{"compound": "ZnInGaO4 (indium gallium zinc oxide)", "space_group": "R3m", "system": "As replacing Zn (As_Zn), ordered model, q = +3", "method": "DFT (PBEsol)", "remark": "its small supercell probably lowers the symmetry", "nearest-neighbor As–O distance (3 O atoms) [Å]": 1.74, "As–O stretching force constant for the 3 nearest O neighbors [eV/Å²]": 20.5, "d(As–O) for the 4th nearest O atom [Å]": 1.76, "bond-stretching force constant k between As and its 4th closest O atom [eV/Å²]": 16.8, "d(As–O) for the 5th nearest O atom [Å]": 2.44, "bond-stretching force constant k between As and its 5th closest O atom [eV/Å²]": -3.1}
{"compound": "periclase (magnesium oxide)", "system": "As in an interstitial position (As_i), charge state +3", "method": "DFT (PBEsol)", "nearest-neighbor As–O distance (3 O atoms) [Å]": 1.81, "As–O stretching force constant for the 3 nearest O neighbors [eV/Å²]": 15.9, "minimum arsenic–magnesium separation r_min [Å]": 2.21, "spring constant for stretching between arsenic and the closest magnesium atom [eV/Å²]": 16.5}
{"compound": "monoclinic gallium oxide", "system": "As replacing O (As_O), three-coordinate oxygen site adjoining two Ga-centered tetrahedra, defect charge +1", "method": "DFT (PBEsol)", "minimum arsenic–oxygen separation r_min [Å]": 1.95, "spring constant for stretching between arsenic and the closest oxygen atom [eV/Å²]": 7.8, "nearest-neighbor As–Ga distance (2 Ga atoms) [Å]": 2.28, "As–Ga stretching force constant for the 2 nearest Ga neighbors [eV/Å²]": 12.9, "distance between As and its 3rd closest Ga neighbor [Å]": 2.30, "As–Ga stretching force constant for the 3rd nearest Ga atom [eV/Å²]": 12.1}
{"compound": "alpha-alumina", "system": "As replacing Al (As_Al), charge state -2, As relaxed off-center", "method": "r2SCAN meta-GGA", "As–O distance for the 3 nearest O atoms among the neighbors of As and of its initial site [Å]": 2.00, "As–O stretching force constant for the 3 nearest O atoms among the neighbors of As and of its initial site [eV/Å²]": 6.9, "arsenic–oxygen separation for the 4th to 6th nearest O atoms in the combined coordination environment of As and its original site [Å]": 2.80, "stretching constant k(As–O) for the 4th–6th nearest O among atoms neighboring As or its starting site [eV/Å²]": 1.7}